We ran evGW0@r2SCAN on HfGeO₄ (hafnium germanate) in C2/m and found that its photon energy at which the absorption coefficient reaches 10 μm⁻¹ is 7.218 eV, its optical reflectivity at a wavelength of 589 nm is 8.343 %, its refractive index at a wavelength of 589 nm is 1.812, its Im(ñ) at 589 nm is 0.000, its refractive index at a wavelength of 193 nm is 2.128 and its Im(ñ) at 193 nm is 0.010.
We ran r2SCAN on Ca₄O₂TeSe in Amm2 and found that its photon energy at which the absorption coefficient reaches 10 μm⁻¹ is 3.423 eV, its optical reflectivity at a wavelength of 589 nm is 16.29 %, its refractive index at a wavelength of 589 nm is 2.353, its Im(ñ) at 589 nm is 0.001, its refractive index at a wavelength of 193 nm is 1.854 and its Im(ñ) at 193 nm is 1.876.
When barium nickel chloride (BaNiCl₆) in R3̄m (at 2 GPa) is calculated with M06-SX, the photon energy at which the absorption coefficient reaches 10 μm⁻¹ is 2.037 eV, the optical reflectivity at a wavelength of 589 nm is 34.46 %, the refractive index at a wavelength of 589 nm is 3.679, the Im(ñ) at 589 nm is 0.748, the refractive index at a wavelength of 193 nm is 1.274 and the Im(ñ) at 193 nm is 0.325.
We ran PBEsol+D3(BJ) on LaCu₂BiO₂Te₂ in Cmm2 and found that its photon energy at which the absorption coefficient reaches 10 μm⁻¹ is 1.413 eV, its optical reflectivity at a wavelength of 589 nm is 40.54 %, its refractive index at a wavelength of 589 nm is 4.085, its Im(ñ) at 589 nm is 1.274, its refractive index at a wavelength of 193 nm is 1.512 and its Im(ñ) at 193 nm is 2.156.
We ran r2SCAN on CdGeZn2O4 in P2/m and found that its photon energy at which the absorption coefficient reaches 10 μm⁻¹ is 2.521 eV, its optical reflectivity at a wavelength of 589 nm is 24.92 %, its refractive index at a wavelength of 589 nm is 2.957, its Im(ñ) at 589 nm is 0.311, its refractive index at a wavelength of 193 nm is 1.750 and its Im(ñ) at 193 nm is 1.129.
We ran r2SCAN on InSO₃H in P1̄ and found that its photon energy at which the absorption coefficient reaches 10 μm⁻¹ is 4.137 eV, its optical reflectivity at a wavelength of 589 nm is 11.39 %, its refractive index at a wavelength of 589 nm is 2.019, its Im(ñ) at 589 nm is 0.000, its refractive index at a wavelength of 193 nm is 2.234 and its Im(ñ) at 193 nm is 0.836.
When Na2Se5 in C2/m is calculated with HSE06, the photon energy at which the absorption coefficient reaches 10 μm⁻¹ is 2.012 eV, the optical reflectivity at a wavelength of 589 nm is 34.98 %, the refractive index at a wavelength of 589 nm is 3.798, the Im(ñ) at 589 nm is 0.586, the refractive index at a wavelength of 193 nm is 1.466 and the Im(ñ) at 193 nm is 1.488.
We ran PBEsol on monoclinic CaGe₂O₅ (at 8 GPa) and found that its photon energy at which the absorption coefficient reaches 10 μm⁻¹ is 4.718 eV, its optical reflectivity at a wavelength of 589 nm is 11.60 %, its refractive index at a wavelength of 589 nm is 2.033, its Im(ñ) at 589 nm is 0.000, its refractive index at a wavelength of 193 nm is 2.381 and its Im(ñ) at 193 nm is 0.492.
When ZnGa₂S₂TeSe in P1 (+0.8% uniaxial strain along [001]) is calculated with r2SCAN, the photon energy at which the absorption coefficient reaches 10 μm⁻¹ is 2.787 eV, the optical reflectivity at a wavelength of 589 nm is 25.25 %, the refractive index at a wavelength of 589 nm is 3.020, the Im(ñ) at 589 nm is 0.036, the refractive index at a wavelength of 193 nm is 2.187 and the Im(ñ) at 193 nm is 2.149.
We ran HSE06 on strontium tin lead oxide (Sr₈SnPbO₁₂) in R3̄ (-1% uniaxial strain along [11-20]) and found that its photon energy at which the absorption coefficient reaches 10 μm⁻¹ is 4.497 eV, its optical reflectivity at a wavelength of 589 nm is 10.07 %, its refractive index at a wavelength of 589 nm is 1.930, its Im(ñ) at 589 nm is 0.000, its refractive index at a wavelength of 193 nm is 2.363 and its Im(ñ) at 193 nm is 0.448.
We ran HSE06 on BeCu2GeS4 in I-4 and found that its photon energy at which the absorption coefficient reaches 10 μm⁻¹ is 3.134 eV, its optical reflectivity at a wavelength of 589 nm is 20.51 %, its refractive index at a wavelength of 589 nm is 2.656, its Im(ñ) at 589 nm is 0.000, its refractive index at a wavelength of 193 nm is 2.856 and its Im(ñ) at 193 nm is 1.406.
We ran r2SCAN on Mg₂As₂O₇ (magnesium diarsenate) in P1̄ and found that its photon energy at which the absorption coefficient reaches 10 μm⁻¹ is 5.354 eV, its optical reflectivity at a wavelength of 589 nm is 7.796 %, its refractive index at a wavelength of 589 nm is 1.775, its Im(ñ) at 589 nm is 0.000, its refractive index at a wavelength of 193 nm is 1.971 and its Im(ñ) at 193 nm is 0.366.